crystal & space group & theory & remark & result \\
\hline
tetragonal BiOCl & - & LAK & without LO-TO splitting & top zone-centre optical mode 476 cm⁻¹ \\
Ni2TaAl & Fm-3m & BLYP & - & cell volume per atom 13.9 Å³ per atom \\